Calculated properties

B₃FN₂O (space group Pnma) was studied in DD-r2SCANH, where its excess of the least direct gap over the band gap by DD-r2SCANH equals 0.25 eV.
Within r2SCAN+rVV10, Bi₃S₆Sc (space group P2₁/c) is found to have a net magnetic moment of 0.00 μB/atom.
Oxygen-site nitrogen in BeGa₂O₄ (space group R3̄) was studied in r2SCAN, against HSE06's band edges, where its defect's donor level, below the conduction-band bottom equals 4.33 eV, its defect's acceptor level, above the valence-band top equals 2.96 eV and its depth of N's deepest level equals 2.04 eV.
Within r2SCAN+rVV10, CoSn-type PtTl (101̄2) is found to have a surface energy of 1.00 J/m2.
Within r2SCAN meta-GGA, N₂NaNb (space group R3) is found to have a net magnetic moment of 0.00 μB/atom.
Within r2SCAN meta-GGA, YIrSi (space group Pnma) is found to have a net magnetic moment of 0.00 μB/atom.
GaN₄PZn₂ (space group I4̄) was studied in r2SCAN meta-GGA, where its shear modulus equals 110 GPa and its Young's modulus equals 279 GPa.
Al₆CaHgLi₂O₂₄Si₆ (space group P3̄) was studied in HSE06 hybrid DFT, where its computed band gap equals 4.71 eV.
GeS₂ (space group I4̄2d) was studied in DD-RSH-CAM with spin-orbit coupling, where its computed excess of the least direct gap over the band gap by DD-RSH-CAM equals 0.01 eV.
Within r2SCAN meta-GGA, Ba3ZnO (space group I4/mcm) is found to have a volume of 32.0 Å³/atom.
FeLi₃O₄ (space group P2/c) was studied in r2SCAN+U, where its formation energy equals -1.81 eV/atom.
C₄HfWZr₂ (space group P6₃/mmc) was studied in r2SCAN meta-GGA, where its volume equals 12.1 Å³/atom.
Cs₄F₇Ga₂H₄NO₂ (1 1̄ 0) (space group P1) was studied in r2SCAN meta-GGA, where its surface energy equals 0.24 J/m2.
S₂V (space group R3̄m) was studied in r2SCAN+rVV10, where its largest atomic moment equals 1.45 μB, its magnetisation equals 0.17 T and its lead of parallel spins over the best other order equals 2 meV per magnetic atom.
In₄S₆Se₂Sn (space group Cm) was studied in r2SCAN+rVV10, where its volume equals 23.9 Å³/atom.
Within r2SCAN meta-GGA, AgAs₄Ca₂Cd₃ (space group P6̄m2) is found to have a volume of 24.7 Å³/atom.